Computed values

compound & system & method & remark & quadrupole coupling C_Q of ¹⁷O [MHz] & field-gradient asymmetry η \\
\hline
amorphous InGaZnO$_{4}$ quenched at 270 K/ps & O atom (bonded to 3 In and 1 Ga at 1.87 to 2.32 Å), defect-free, quenched sample 8 & r2SCAN & such values missed their lab check; a learned potential made the glass & -2.72 & 0.28 \\